{"formula": "hydroxylated (001) surface of monoclinic HfO2 with 7.6 bridging OH groups per nm²", "case": "surface O atom (bonded to H and 2 Hf, and to Hf of the adsorbate; 0.2 Å above the adsorbate-free surface's top heavy atom) beside the adsorbed product of the step O-HfCl3* + H2O → O-HfCl2(OH)* + HCl (earlier: HfCl4 binds at O-H and loses Cl as HCl), at a coverage of 0.95/nm²", "xc": "PBEsol ΔSCF on r2SCAN+rVV10 geometries", "remark": "its lab check passed, but had no case like this; the product may have lower forms", "BE(O 1s) relative to E_vac of the surface prior to adsorption (single-line experimental calibration) [eV]": 537.25, "O 1s core-level shift with respect to the substrate line [eV]": 1.85}